A Ga atom (neighbours O at 1.80, 1.86 and 1.94 Å; H at 1.55 Å; nearest metal Ga at 2.84 Å; 1.55 Å from the defect) at interstitial H (charge -1; as H on metal; nearest metals Ga at 1.5 Å, Zn at 2.1 Å, Ga at 2.5 Å, Ga at 2.8 Å and Ga at 2.9 Å) in amorphous oxide of Ga and Zn in the atomic ratio 5:1 was studied in DFT-r2SCAN (remark: not checked against measurements; a learned potential made the glass; usually not the lowest form at this charge; without the cell's charged background, about 0.2 eV higher per unit of positive charge; with the core hole its sign may differ), where its ΔEB(Ga 1s, initial state) with respect to the pristine-film Ga average equals -0.17 eV and its initial-state ΔBE(Ga 1s) vs. the same atom without the defect equals -0.47 eV. The band of the symmetric Ge-H stretch of GeH3 bonded to Si (2 modes per cell) at the reacting site after the step Ge2H6(g) → GeH3* + GeH3* (at two neighbouring top atoms (bare Si and bare Si)) on H-terminated Si(111) (apart from the reaction site) (computational cell 1.2 nm² in area) was studied in r²SCAN+rVV10 (remark: not checked against measurements; the product may have lower forms), where its per-cell infrared absorption intensity for light polarized normal to the surface equals 53 km/mol. Pt replacing Sn in rutile tin(IV) oxide (charge +1, spin 1/2, about D2h symmetry, nucleus: Sn with 6 O at 2.06 to 2.07 Å, 5.87 Å from the atom with the most spin, mean of 4 alike) was studied in r²SCAN on HSE06 geometries, where its Voronoi spin population of the atom equals 0.000 electrons. Within B3LYP-D4/C-PCM with no outer waters, [Sc(NH2O)(H2O)5]2+ in water (distorted pentagonal bipyramidal, singlet, ligand bound by 1 O on N and 1 amine N; ligand, in any protonation state: hydroxylamine) is found to have an O–H bond length of the H with the most positive partial charge of 0.971 Å, a ZPE correction of 398.8 kJ/mol and a coordination number of the Sc center of 7. An O atom (bonded to 3 In; 3.25 Å from the defect) at interstitial H (charge +1; as a hydroxyl; nearest metals In at 2.5 Å, Ga at 2.5 Å, Zn at 2.9 Å, In at 2.9 Å and In at 3.1 Å) in non-crystalline In–Ga–Zn oxide with [In]:[Ga]:[Zn] = 5:1:3 was studied in DFT-r2SCAN (remark: not checked against measurements; a learned potential made the glass; includes a lasting rearrangement of the glass; without the cell's charged background, about 0.2 eV higher per unit of positive charge; with the core hole its sign may differ), where its ΔEB(O 1s, initial state) with respect to the pristine-film O average equals -0.43 eV and its initial-state ΔBE(O 1s) vs. the same atom without the defect equals -0.03 eV. Zn replacing Ni in trinickel silicide (space group Pm-3m) (Δμi ≤ 0 and vacancy E_f ≥ 0 as the only bounds on the rich limits, no limits from other compounds) was studied in RPBE on r²SCAN geometries (remark: not checked against measurements), where its solution energy of Zn under Ni-rich conditions, relative to bulk Zn equals 0.40 eV and its solution energy of Zn under Si-rich conditions, relative to bulk Zn equals -0.17 eV. The removal of one surface atom as NH3(g) on AlN(10-10) terminated by one NH2 per top Al and one H per top N, loaded with 8.6 HCl/nm² (periodic surface cell, 0.93 nm² in area) was studied in r²SCAN+rVV10 (remark: not checked against measurements; a rebuilt layer, which a real surface needn't reach; an upper bound), where its lowest removal energy found among the sites, with any ligands supplied by the surface equals 1.38 eV. Within a mean-field microkinetic model on RPBE//rev-vdW-DF2 (worse than guessing on published processes), thermal ALD of Ti5Si3 on Si/Ti-terminated Ti5Si3(0001) from Ti(CH3)2Cp2, then SiH4 (doses: 10 Pa for 2 s then 100 Pa for 10 s, with 5 s purges) (remark: this model missed its lab check; the model has no sink for the precursor's carbon, so any that stays limits growth; no growth of Ti5Si3, with solid SiC favoured; that may be false, as this functional puts deposition too far uphill) is found to have a net number of Si atoms deposited per unit area per cycle at 400 °C of 0.00 atoms/nm² and a net number of Ti atoms deposited per unit area per cycle at 400 °C of 0.00 atoms/nm². Within PBEsol (partly with r²SCAN force constants) + T-matrix and Boltzmann transport, interstitial C in BN (space group F-43m) (charge -1, 1 unpaired electron, no free-carrier scattering, 1e20 defects/cm³) (remark: the same calculation in r2SCAN missed its lab check on dopants that give free carriers; the defect's scattering is probably a little low; leaves out scattering by the defect's spin or reorientation; from a small supercell, whose images affect the defect strongly) is found to have a κL at 200 K of 656 W m-1 K-1, a κL at 400 K of 317 W m-1 K-1 and a κL at 600 K of 262 W m-1 K-1. Zn replacing Si in 3C-carborundum (space group F-43m) (3C polytype, charge -1, spin 1/2, about C3v symmetry, nucleus: Si with 4 C at 1.84 to 1.90 Å, 4.93 Å from the atom with the most spin, mean of 3 alike) was studied in r²SCAN on HSE06 geometries, where its Voronoi spin population of the atom equals 0.008 electrons. Within r²SCAN + transition-state theory, interstitial H in amorphous In-Ga-Mg-O with an In:Ga:Mg atomic ratio of 1:1:1 (sample #6, 154 atoms) (remark: a learned potential made the glass; the activation energy is too high, to judge by measurements on In-Ga-Zn oxides) is found to have a log10 of the defect diffusion coefficient in cm²/s at 100 °C, with the Fermi level at the CBM and trapping at charge -1 of -18.2, a log10 of the defect diffusion coefficient in cm²/s at 200 °C, with the Fermi level at the CBM and trapping at charge -1 of -14.6, a log10 of the defect diffusion coefficient in cm²/s at 300 °C, with the Fermi level at the CBM and trapping at charge -1 of -12.3 and a log10 of the defect diffusion coefficient in cm²/s at 400 °C, with the Fermi level at the CBM and trapping at charge -1 of -10.6. Within DFT-r2SCAN, a Zn atom (bonded to 4 O; 2.81 Å from the defect) at an O vacancy holding one H (charge +1; as H on metal; the missing O was bonded to 1 In and 2 Zn; nearest metals Zn at 1.7 Å, Zn at 1.7 Å, Zn at 2.8 Å, In at 3.0 Å and In at 3.3 Å) in amorphous In-Ga-Zn oxide (In:Ga:Zn = 1:1:4) (remark: not checked against measurements; a learned potential made the glass; includes a lasting rearrangement of the glass; without the cell's charged background, about 0.2 eV higher per unit of positive charge; with the core hole its sign may differ) is found to have a ΔEB(Zn 1s, initial state) with respect to the pristine-film Zn average of -0.34 eV and an initial-state ΔBE(Zn 1s) vs. the same atom without the defect of -0.36 eV.